| Formula | Space group | System | Method | Remark | Result |
|---|---|---|---|---|---|
| wurtzite GaN | P6_3mc, no. 186 | complex of substitutional indium on the gallium site and a gallium vacancy, net magnetization 1 μB (q = -2), 0 μB (q = -3) | HISS | - | mass-weighted lattice relaxation ΔQ between the -2 and -3 charge states 1.72 amu^½ Å; maximum displacement of any atom between the q = -2 and q = -3 geometries 0.09 angstrom |
| 4H-SiC | - | complex of a carbon vacancy and hydrogen in an interstitial position, C_h site, net magnetic moment 1 μB at q = +2 and 0 μB at q = +1, not the lowest-energy form but a metastable one at q = +1 | DFT-r2SCAN | one charge is never the lowest (negative U) | mass-weighted lattice relaxation ΔQ between the +2 and +1 charge states 1.73 amu^½ Å; maximum displacement of any atom between the q = +2 and q = +1 geometries 0.18 angstrom |